According to r2SCAN meta-GGA, tetragonal NaRa4CuO4(CO3)2 (I-42m, tetragonal) has a mh (∥ ab) of 1.9 m_e.
According to r2SCAN meta-GGA, orthorhombic Na5PS4Cl2 (Amm2, orthorhombic) has a distance to the convex hull of 40 meV atom⁻¹, a cohesion energy of 3.29 eV/atom and a mass per unit volume of 2.00 g/cm^3.
According to r2SCAN meta-GGA, hexagonal Nb3Se3S (P63/m, hexagonal) has a V/N of 20.9 A^3/atom.
At the r2SCAN meta-GGA level, hexagonal Mn4GaC2As (P-6m2, hexagonal) shows a net magnetization of 0.00 Bohr magnetons per atom.